(10-10) rhombohedral Mg5Zn surface (space group R32), 6.2 Å thick film
functional: PET-OMAD-S (machine-learned potential)
surface energy σ: 0.74 J/m2

(001) monoclinic Ca2Pd2In3 surface (space group C2/m), 13.6 Å thick film
functional: PET-OMat-S (machine-learned potential)
surface energy σ: 0.87 J/m2

SrCaO2 (space group P4/mmm), (110) surface, 7.4 Å film
functional: HSE06
surface energy σ: 0.56 J/m2

(10-10) trigonal Au2Zn3 surface (space group P-3m1), 11.1 Å thick film
functional: PET-MAD-S 1.6 (machine-learned potential)
surface energy σ: 1.15 J/m2